DFT results

KTlZnF6 (P-31c) by r2SCAN => conduction-band effective mass 0.88 m0
ordered KMg₀.₅Cd₀.₅As (#115) by r²SCAN+rVV10 => formation enthalpy -0.7 eV per atom
Hf₂ZrCu₄Ge₄ (#71) by r2SCAN => worst-axis ρ0λ 21.9 ×10⁻¹⁶ Ω m²
PdTe2 (C2/m) by r²SCAN+rVV10 => formation enthalpy -0.3 eV per atom; vs expt.: PdTe2 (P-3m1): formation enthalpy -75.75 kJ/mol (298.15 K, solution calorimetry)
Cu₃Ga (#221) by r2SCAN => mean Bader basin volume V_Bader of Cu 11.9 Å³, mean Bader basin volume V_Bader of Ga 12.8 Å³
Ca₄Pd₂Au₃ (#164) by r2SCAN => bare Drude plasma energy 3.85 eV, minimum unscreened ħω_p over polarizations 3.68 eV, first (lowest) plasmon energy 10.33 eV, plasmonic quality factor −ε1/ε2 at 633 nm 0.92, solar absorptance αs (opaque) 36 %, T_vis of a 10 nm film 41 %
K₂NaVOF₅ (#107) by r²SCAN+U => 3p orbital population per K atom (occupied states) 6.0, occupied K 3p band center relative to the valence band maximum -12.44 eV, 3d orbital population per V atom (occupied states) 2.9, occupied V 3d band center relative to the valence band maximum -3.50 eV, 2p orbital population per O atom (occupied states) 4.7, occupied O 2p band center relative to the valence band maximum -3.09 eV
Ag₂PdF₅ (#15) by HSE06 => largest absolute integrated magnetization in any Pd atomic sphere 0.59 μ_B
InSnF₇ (#14) by HSE06 => calculated Eg (direct) 5.70 eV, calculated Eg^SOC 5.70 eV, calculated min. direct gap (incl. SOC) 5.70 eV
AgCuSn₂Te₄ (#42) by r²SCAN+rVV10 => formation enthalpy -0.1 eV per atom
Sr₂Ag₃ZnGa₄ (#115) by r2SCAN => Sr 4d PDOS at EF (states/eV/Sr atom) 0.51, Ag 4d PDOS at EF (states/eV/Ag atom) 0.069, Zn 3d PDOS at EF (states/eV/Zn atom) 0.014, Ga 4s PDOS at EF (states/eV/Ga atom) 0.048, Ga 4p PDOS at EF (states/eV/Ga atom) 0.59
BaMgAg2 (R-3m) by r2SCAN => imaginary part of the dielectric constant due to interband transitions at 3 eV 5.5, imaginary part of the dielectric constant due to interband transitions at 5 eV 3.1